We ran DFT-r2SCAN on Hf₂SiB (114) (#109) and found that its specific surface energy is 2.3 J m-2.